Within r2SCAN, a Si dangling bond (backed by three O) with added H near the interface of SiO2 on Si(001) under 1.5% biaxial tension (3.6 Å into the amorphous SiO2 from interface 2) (remark: one site in one model; a lower structure may be missing; the same calculation in HSE06 missed its lab check) is found to have an E_bind(H) referenced to H interstitial 5.2 Å deep in a-SiO2, E_F = E_V of Si, positive for binding of 2.76 eV, a binding energy of H referenced to interstitial H (5.2 Å into the amorphous SiO2), Fermi energy at mid-gap of Si, positive = bound of 3.02 eV and a H passivation (binding) energy vs. interstitial H at 5.2 Å depth in amorphous SiO2, E_C − E_F = 0 in Si, positive if bound of 3.27 eV.